First-principles data

We ran r²SCAN on dipotassium diselenide [P6_3/m, no. 176] and found that its density is 2.90 g/cm³, its energy above competing phases is 34 meV/atom, its cohesive energy is 2.77 eV/atom and its states at Fermi level is 0.39 per eV per atom.
When Sc2Au2Sn [P4/mbm, no. 127] is calculated with r²SCAN, the density is 9.83 g/cm³, the energy above competing phases is 50 meV/atom, the cohesive energy is 4.44 eV/atom and the states at Fermi level is 0.34 per eV per atom.
When chlorine monofluoride [P2_1/c, no. 14] is calculated with r²SCAN+rVV10, the density is 2.55 g/cm³, the energy above competing phases is 65 meV/atom and the cohesive energy is 1.59 eV/atom.
We ran r²SCAN on Hf2GeSiO8 [I-4m2, no. 119] and found that its density is 7.24 g/cm³, its energy above competing phases is 17 meV/atom and its cohesive energy is 6.79 eV/atom.
We ran r²SCAN on Pt3Ge [I4/mcm, no. 140] and found that its density is 17.87 g/cm³, its cohesive energy is 5.52 eV/atom and its states at Fermi level is 0.168 per eV per atom.
We ran r²SCAN on Ti4N3H [Pm-3m, no. 221] and found that its density is 5.19 g/cm³, its cohesive energy is 5.98 eV/atom and its states at Fermi level is 0.553 per eV per atom.
When Mg5Ti2Si2C [P-3m1, no. 164] is calculated with r²SCAN, the density is 2.71 g/cm³, the energy above competing phases is 155 meV/atom, the cohesive energy is 3.75 eV/atom and the states at Fermi level is 0.36 per eV per atom.
We ran r²SCAN+rVV10 on PoSe2 [R-3m, no. 166] and found that its density is 6.81 g/cm³ and its cohesive energy is 2.75 eV/atom.
When SrCu2Ga [R-3m, no. 166] is calculated with r²SCAN, the density is 5.70 g/cm³, the energy above competing phases is -19 meV/atom, the cohesive energy is 3.38 eV/atom and the states at Fermi level is 0.45 per eV per atom.
We ran GGA-PBEsol on Zr2B [P-3m1, no. 164] and found that its density is 6.51 g/cm³ and its states at Fermi level is 0.82 per eV per atom.
We ran r²SCAN+rVV10 on lithium zinc germanate [Pc, no. 7] and found that its density is 4.21 g/cm³, its energy above competing phases is -21 meV/atom and its cohesive energy is 4.62 eV/atom.
We ran r²SCAN+rVV10 on SnGeTe2 [R3m, no. 160] and found that its density is 6.27 g/cm³, its energy above competing phases is 28 meV/atom and its cohesive energy is 3.28 eV/atom.